{"formula": "RhAl", "sg": "Pm3̄m", "case": "point defect Iᵢ, in 1 bar HI + 1 bar H₂, provided no compound precipitates", "xc": "RPBE on rescaled r2SCAN geometries", "remark": "not checked against measurements; the small cell strains the interstitial, raising its energy", "log10 of the solubility in I atoms per host atom (100 °C)": -160.7, "log10 of the solubility in I atoms per host atom (400 °C)": -91.3, "log10 of the solubility in I atoms per host atom (800 °C)": -59.1}
{"formula": "TiC", "sg": "Fm3̄m", "case": "point defect Iᵢ, I kicks out one C and occupies its site, HI and H₂ partial pressures of 1 bar each, neglecting compound formation", "xc": "PBEsol on rescaled r2SCAN geometries", "remark": "not checked against measurements; the small cell strains the interstitial, raising its energy", "log10 of the solubility in I atoms per host atom (100 °C)": -128.0, "log10 of the solubility in I atoms per host atom (400 °C)": -73.1, "log10 of the solubility in I atoms per host atom (800 °C)": -47.6}